Computed values

Calculations on ZnCl2 on Rh(111) with RPBE//rev-vdW-DF2 (remark: the same calculation in rev-vdW-DF2 missed its lab check on binding energies; some starts fell apart, so it may be short-lived) yield a harmonic free energy of adsorption at 10 Pa (200 °C) of 0.43 eV, a harmonic free energy of adsorption at 10 Pa (300 °C) of 0.66 eV and a harmonic free energy of adsorption at 10 Pa (400 °C) of 0.88 eV.

With rev-vdW-DF2, we obtain for H2 on Ru(10-15) (remark: this method missed its lab check on binding energies) a harmonic free energy of adsorption at 10 Pa (200 °C) of 0.30 eV, a harmonic free energy of adsorption at 10 Pa (300 °C) of 0.48 eV and a harmonic free energy of adsorption at 10 Pa (400 °C) of 0.67 eV.

With HSE06 ΔSCF on r2SCAN+rVV10 geometries, we obtain for an Al atom (in C4H10AlO; bonded to O and C, and to 2 O of the surface) of the adsorbed product of the step O-H* + AlMe2(OiPr) → O-AlMe(OiPr)* + CH4 on hydroxyl-covered (0001) face of alpha-Al2O3 bearing 15.3 bridged OH groups per square nanometre (adsorbed at a surface density of 0.73 × 10¹⁴ per cm²) (remark: its lab check passed, but had no case like this; the product may have lower forms) a core-level Al 2p3/2 binding-energy shift (relative to the substrate's own line) of -0.08 eV.

With HSE06, we obtain for Al substituting for Si in HfSiO4 (space group I41/amd) (charge 0, spin 1/2, about Cs symmetry, nucleus: O with 1 Al at 1.82 Å and 2 Hf at 2.20 to 2.35 Å, with the most spin) (remark: a lower, rearranged state exists) an isotropic ¹⁷O hyperfine coupling a of -47.6 MHz, an axial ¹⁷O hyperfine coupling b (A∥ = a + 2b) of -125 MHz, a quadrupole coupling eQVzz/h of ¹⁷O of -14.5 MHz, a field-gradient asymmetry η of 0.18, a net spin on the atom (in its Voronoi cell) of 0.844 electrons and a net s spin on the atom (in its PAW sphere) of 0.012 electrons.

Calculations on a Ga atom (neighbours O at 1.85, 1.85 and 1.86 Å; nearest metal Ga at 3.10 Å; 1.73 Å from the defect) with the most spin in its sphere at an O vacancy (charge +1; the missing O was bonded to 1 In, 1 Ga and 2 Zn; nearest metals Ga at 1.7 Å, Zn at 2.2 Å, In at 2.4 Å, Zn at 2.9 Å and Ga at 3.2 Å) in amorphous InGaZnO_x (In/Ga/Zn molar ratio 1/1/2) with LAK on r2SCAN geometries (remark: a learned potential made the glass; this form is never the stable one in HSE06) yield a net s spin on the atom (in its PAW sphere) of 0.083 electrons, a net p spin on the atom (in its PAW sphere) of 0.100 electrons and a net d spin on the atom (in its PAW sphere) of 0.006 electrons.

With harmonic transition-state theory on optB88-vdW//rev-vdW-DF2, we obtain for the reaction MoO(PhEt)* → MoO* + PhEt* on Mo(111) (PhEt: ethylbenzene) (remark: the same calculation in rev-vdW-DF2 missed its lab check on barriers) a log10 of the forward rate constant in s⁻¹ (200 °C) of 5.8, a log10 of the forward rate constant in s⁻¹ (300 °C) of 7.1, a log10 of the forward rate constant in s⁻¹ (400 °C) of 8.0 and a log10 of the backward rate constant in s⁻¹ (300 °C, per site at unit coverages) of 8.8.

Calculations on V_O with added S near the a-Al2O3/a-In3GaZn2O8 interface (distance from interface 1 into the amorphous Al2O3: 0.4 Å) with TASK (remark: one site in one model; shallow levels aren't counted; the passivant doesn't stay bonded at the defect; its depth differs with its charge) yield a stable charge with the Fermi level at the VBM of amorphous In3GaZn2O8 of 4 e and a stable charge with the Fermi level at the CBM of amorphous In3GaZn2O8 of 0.00 e.

Calculations on interstitial Hf in amorphous TiN (relaxed from the largest voids, site-averaged) with r2SCAN (remark: a learned potential made the glass) yield a Bader charge of Hf (at rest) of 1.88 e, a Bader volume of Hf (at rest) of 12.0 Å³, a magnetic moment of Hf (at rest) of 0.0 μB and a distance from Hf to its nearest atom (at rest) of 2.07 Å.

With r2SCAN, we obtain for BaPtSi3 (space group I4mm) (after r2SCAN structural relaxation) a ballistic conductance per area (across the (001) plane) of 0.343 ×10¹⁵ S/m², a ballistic conductance per area (across the (100) plane) of 0.486 ×10¹⁵ S/m², a ballistic conductance per area (across the (110) plane) of 0.483 ×10¹⁵ S/m², a ballistic conductance per area (across the (101) plane) of 0.474 ×10¹⁵ S/m² and a ballistic conductance per area (across the (111) plane) of 0.475 ×10¹⁵ S/m².

With r2SCAN, we obtain for an O atom (bonded to 2 In and 1 Ga; 2.72 Å from the defect) at interstitial H (charge -1; as H on metal; nearest metals In at 1.9 Å, In at 2.0 Å, Ga at 2.8 Å, Ga at 3.0 Å and In at 3.3 Å) in amorphous InGaZnO_x (In/Ga/Zn molar ratio 2/2/1) (remark: not checked against measurements; a learned potential made the glass; usually not the lowest form at this charge; without the cell's charged background, about 0.2 eV higher per unit of positive charge; with the core hole its sign may differ) an initial-state O 1s binding-energy shift (relative to its element's mean in the defect-free film) of -0.14 eV and an initial-state O 1s binding-energy shift (relative to the same atom without the defect) of -0.06 eV.

With LAK on r2SCAN geometries, we obtain for a Zn atom (bonded to 4 O; to 5 O without the defect; 2.28 Å from the defect) at an O vacancy holding two H (charge +2; as one H on metal and a hydroxyl; the missing O was bonded to 3 In and 1 Zn; nearest metals Zn at 1.9 Å, In at 2.2 Å, In at 2.2 Å, In at 2.7 Å and Zn at 3.3 Å) in amorphous In-Zn oxide (In:Zn = 1:1) (remark: such values missed their lab check; a learned potential made the glass; the structure isn't a minimum in HSE06) a quadrupole coupling C_Q of ⁶⁷Zn of -18.3 MHz.

With PBEsol, we obtain for Ag migration by the interstitial mechanism in β-Si3N4 (space group P63/m) (path: the lowest for long-range travel along one line, charge +1) (remark: not checked against measurements) a migration barrier of 0.09 eV, a migration volume (positive if pressure raises the barrier) of 0.1 Å³, a slope of the migration barrier with tensile biaxial strain in the (001) plane of -8 meV/% and a slope of the migration barrier with tensile strain under uniaxial stress along [100] of -2 meV/%.

With r2SCAN on r2SCAN+rVV10 geometries, we obtain for a Mo atom (in Cl4Mo; bonded to 4 Cl, and to O of the surface) of the adsorbed product of the step O-H* + MoCl5 → O-MoCl4* + HCl on low-cristobalite SiO2 (101) facet terminated by single silanols at 4.9/nm² (adsorbed at a surface density of 0.61 × 10¹⁴ per cm²) (remark: the product may have lower forms) a Bader charge of Mo (ground state) of 2.18 e and a local spin moment of Mo (ground state) of 0.81 μB.

With r2SCAN, we obtain for an extra Ca atom in fluorosilicate glass (SiOF) with 7% F (charge +1, Fermi level at mid-gap, mean over cells' lowest sites) (remark: not checked against measurements; the glass is a bond-switching model; charge or spin leaves the guest in some cells) a solution energy (against bulk Ca) of -0.74 eV and a solution energy (against a free Ca atom) of -2.84 eV.

Calculations on the gas-phase protolysis Hf(N(CH3)2)4 + HCl → Hf(N(CH3)2)3Cl + HN(CH3)2 with ωB97X-D3(BJ) yield a Hf-N distance (reacting bond in the first reactant) of 2.05 Å, a Hf-N Mayer bond order (reacting bond in the first reactant) of 1.04, a Hirshfeld charge on the Hf in the first reactant of 0.70 e, a H-Cl distance (reacting bond in the second reactant) of 1.28 Å and a H-Cl Mayer bond order (reacting bond in the second reactant) of 0.99.

With HSE06 ΔSCF on r2SCAN geometries, we obtain for a metal with a share of the trapped electrons at an O vacancy holding one H (charge -1; with two electrons trapped on metals) in amorphous InGaZnO_x (In/Ga/Zn molar ratio 3/1/2) (remark: not checked against measurements; a learned potential made the glass; without the cell's charged background, about 0.2 eV higher per unit of positive charge; most sites may ionize in a larger cell; some sites include a lasting rearrangement of the glass; most sites are probably less stable than at charge +1) a core-level In 3d binding-energy shift (relative to its element's mean in the defect-free film, mean over 16 sites where that is In) of -0.42 eV, a core-level In 3d binding-energy shift (relative to its element's mean in the defect-free film, lowest of 16 sites where that is In) of -1.41 eV, a core-level In 3d binding-energy shift (relative to its element's mean in the defect-free film, highest of 16 sites where that is In) of 0.11 eV, a core-level In 3d binding-energy shift (relative to its element's mean in the defect-free film, mean over the 6 sites where it's bonded to 3 O) of -0.51 eV, a core-level In 3d binding-energy shift (relative to its element's mean in the defect-free film, mean over the 4 sites where it's bonded to 4 O) of -0.31 eV and a core-level In 3d binding-energy shift (relative to its element's mean in the defect-free film, mean over the 4 sites where it's bonded to 5 O) of -0.39 eV.

With rev-vdW-DF2//r2SCAN+rVV10, we obtain for the reaction [CHO2]* + Hf(NMe2)4 → NMe2* + [CHO2]Hf(NMe2)3* (Hf(NMe2)4 = tetrakis(dimethylamido)hafnium) at a full inhibitor layer of HCOOH (bound by HCOOH → CHO2* + ½ H2; 6.7 per nm²) on clean Cu(111) (slab cell with a surface area of 1.48 nm²) (remark: not checked against measurements; from a constrained structure, not a true saddle) a transition-state energy (relative to the separated reactants) of 0.30 eV and an activation barrier (from the adsorbed state) of 1.12 eV.

With LAK on r2SCAN geometries, we obtain for an O atom (bonded to 4 Zn; 2.64 Å from the defect) at an O vacancy holding one H (charge -1; as H on metal; the missing O was bonded to 2 In and 1 Zn; nearest metals In at 2.1 Å, In at 2.1 Å, Zn at 2.2 Å, Zn at 2.7 Å and Zn at 3.6 Å) in low-density non-crystalline InGaZnO4 (mass density 4.75 g/cm³) (remark: such values missed their lab check; a learned potential made the glass; metals trap two of the electrons, and in HSE06 such forms are almost never as stable as charge +1) a quadrupole coupling C_Q of ¹⁷O of -2.83 MHz.

With r2SCAN+rVV10//rev-vdW-DF2, we obtain for gaseous GaC9H19N2 in the saturated vapor over solid Ga2(C7H13N2)2(Me)4 (C7H13N2 has SMILES CC(C)[N-]C1=NCCC1) (hypothetical molecular crystal, P21/c, primitive cell containing 2 f.u., structure prototype: the Al analog) (remark: the same calculation in rev-vdW-DF2 missed its lab check on differences between like compounds; melting and decomposition are ignored) a mole fraction (at the temperature where the vapor pressure is 1 Torr) of 1.

Calculations on tetragonal ZrO2 (P42/nmc) doped with nitrogen on 3.12% of the anion sites, charge-balanced by oxygen vacancies on 1.56% of the O sites (epitaxially constrained to the polar phase's -2% biaxially strained (111) plane, in its own most stable orientation, Zr32O61N2 cell) with r2SCAN+rVV10 (remark: this method missed its lab check) yield a mean static permittivity (at fixed strain) of 48.3, a static permittivity normal to the film (at fixed strain, with its fourfold axis at about 55° to the film's normal) of 68.2, a lowest principal static permittivity (at fixed strain) of 19.6, a middle principal static permittivity (at fixed strain) of 36.8 and a highest principal static permittivity (at fixed strain) of 88.6.

Calculations on an In atom (bonded to 5 O; to 6 O without the defect; 3.99 Å from the defect) at an O vacancy (charge +2; the missing O was bonded to 3 In; nearest metals In at 2.1 Å, In at 2.5 Å, In at 3.3 Å, In at 3.4 Å and In at 3.5 Å) in amorphous In2O3 (a-In2O3) with HSE06 on r2SCAN geometries (remark: such values missed their lab check, which had only other elements; a learned potential made the glass; includes a lasting rearrangement of the glass) yield a quadrupole coupling C_Q of ¹¹⁵In of 102 MHz.

Calculations on La/Al co-doped SrTiO3 perovskite (1 La replacing Sr and 1 Al replacing Ti per 4 f.u.) (lowest arrangement found, (001) film clamped to the lattice of LaNiO3, space group P2, pseudocubic axes a ≤ b, single domain at 0 K and fixed strain) with PBEsol (remark: the same calculation in r2SCAN+rVV10 missed its lab check; for one orientation of the dopants; r2SCAN+rVV10 missed a lab check of how strain shifts anatase's soft mode; omits the quantum motion that keeps real SrTiO3 non-polar) yield a polarization induced by 1 MV/cm (normal to the film, in the softer sense) of 7.08 μC/cm² and an energy density stored at 1 MV/cm (normal to the film, in the softer sense) of 3.44 J/cm³.

Calculations on Cl-substituted ZrSi2(021) (Si-terminated, one Si → Cl, site depth 0.4 Å) (axes c < a < b) with r2SCAN+rVV10 on rescaled rev-vdW-DF2 geometries (remark: the same calculation in rev-vdW-DF2 missed its lab check on pure metals) yield a substitution energy (Cl taken from gaseous HCl minus ½ H2, Si returned to solid Si) of -1.19 eV and a segregation energy (from the like site 5.3 Å deep, negative if this site is favored) of -2.95 eV.

Calculations on the gas-phase dissociation PH2(OEt)⁺ → PH(OEt)⁺ + H with ωB97M-V//ωB97X-D3(BJ) (remark: not checked against measurements) yield a dissociation energy at 0 K of 2.15 eV.

With r2SCAN+rVV10, we obtain for the reaction SiH4(g) → SiH3* + H* (dissociative adsorption; SiH3 goes to the As atom and H to the Ga atom) at two top atoms that surface each other across a trough (bare Ga and bare As) on bare GaAs(110) surface (lateral cell area of 1.35 nm²) a Si-As distance at the transition state (a bond that the reaction forms) of 2.45 Å, a H-Ga distance at the transition state (a bond that the reaction forms) of 1.64 Å, a Si-H distance at the transition state (a bond that the reaction breaks) of 2.02 Å and a lower bound on the transition state's imaginary frequency of 125 cm-1.

With rev-vdW-DF2//r2SCAN+rVV10, we obtain for the reaction Ru(tmm)(CO)2* + H2 → RuH(CO)2(tmm·H)* (and then RuC6H8O2 leaves to the gas) on AlN(0001), with NH2 on three in four of the top Al atoms and NH3 on the rest, carrying the product of Ru(tmm)(CO)3 → Ru(tmm)(CO)2* + CO (slab cell with a surface area of 1.00 nm²) (remark: not checked against measurements; the polar slab has an unscreened field; the precursor's own reaction is doubtful; the saddle may be that of another motion) an activation barrier (from the adsorbed state) of 0.78 eV and a transition-state energy (relative to the separated reactants) of 0.69 eV.

With r2SCAN, we obtain for silicon at the coincidence-lattice interface between the (110) face of Mo and the (001) face of TiN (A = 0.84 nm² per solute, coincidence lattice of 12:10 surface meshes, azimuthal rotation 26.2°, TiN strained by -1.9% and -4.1%) (remark: not checked against measurements; an idealized interface, with no sites tried inside the TiN; the fracture surfaces are metastable) a free-surface segregation energy from a substitutional site in bulk Mo (negative if bound) (solute on the Mo fracture surface) of -2.50 eV.

With HSE06, we obtain for a vacancy of Zr in HfZrO4 (space group Pc) (net spin 1 μB at charge -3 and 0 μB at charge -4, in a metastable form at charge -4) (remark: one charge is never the lowest (negative U); such values missed their lab check) an emission width at 0 K (electron capture at charge -3) of 0.62 eV.

With ωB97M-V//ωB97X-D3(BJ), we obtain for gaseous Ge(vinyl) (name: vinylgermanium) (remark: not checked against measurements) a vertical ionization energy of 6.90 eV, an adiabatic ionization energy of 6.74 eV, a vertical electron affinity of 0.83 eV, an adiabatic electron affinity of 0.98 eV and an anion vertical detachment energy of 0.97 eV.

With r2SCAN, we obtain for A15 Nb3Te (after r2SCAN structural relaxation) a product ρλ of resistivity and mean free path (constant mean free path) of 12.9 ×10⁻¹⁶ Ω m².

Calculations on halite-type Ga0.75Sc0.25N with yttrium replacing 8.33% of the host cations (zero pressure, one Ga32Sc12Y4N48 SQS) with r2SCAN+rVV10 (remark: this method missed its lab check) yield an energy relative to the wurtzite phase of 391.1 meV per formula unit.

Calculations on the gas-phase dissociation SnHMe⁻ → SnMe⁻ + H with ωB97M-V//ωB97X-D3(BJ) (remark: not checked against measurements) yield a dissociation energy at 0 K of 2.68 eV.